Simulation summary

HSE06+D3(BJ) gives a sheet of SnVS₄ (C2/m) (1 monolayer) (remark: doubtful) an electron affinity (EA) of 6.20 eV.
DFT-PBEsol gives a (110) film of ordered GaP₀.₅As₀.₅ (around 10 angstroms thick, outermost arsenic swapped out for antimony) an electron affinity (EA) of 4.09 eV.
HSEsol gives the (100) surface of LiAgMoO4 (I-4) (10.1 Å film) an electron affinity (EA) of 3.77 eV.
HISS predicts that the (1 0 0) face of lithium hexafluoroplatinate(IV) (Li₂PtF₆) (P4₂/mnm) (9.3-Å-thick slab) has an electron affinity (EA) of 7.70 eV.